Computed values

BiTe2 (C2/m) by r²SCAN+rVV10 => VBM-referenced center of mass of the occupied Te 5p partial DOS -2.58 eV
triclinic Fe₅W(PO₄)₆ (P1) by r²SCAN+U => effective electron mass along a direction 19° from [010] 23 m₀, me* (20° from [11̄1]) 35 m₀, me* (13° from [101̄]) 48 m₀
monoclinic Sr₂NiP₂ (C2/m) by DFT (r2SCAN) => imaginary part of the interband dielectric function at 3 eV 6.5, imaginary part of the interband dielectric function at 5 eV 5.6
monoclinic BaCa₂MnCl₈ (P2/m) by r²SCAN+U+rVV10 => Bader partial charge averaged over Ba sites 1.62 e, Bader partial charge averaged over Ca sites 1.61 e, Bader partial charge averaged over Mn sites 1.48 e, Bader partial charge averaged over Cl sites -0.79 e